Computed values

We ran DFT (r2SCAN) on CdLa2NiO6 [R-3] and found that its ΔEf is -2.45 eV per atom. When La6LuSe8 [Fm-3m] is calculated with PET-OMat-S (machine-learned potential), the ΔEf is -1.98 eV per atom. We ran WC on Ga3O14SbSi2Sr3 [P321] (remark: doubtful: it includes the strain energy of another functional's geometry) and found that its ΔEf is -2.48 eV per atom. We ran DFT (r2SCAN) on AlAsIn2N2 [P3m1] and found that its ΔEf is -0.29 eV per atom.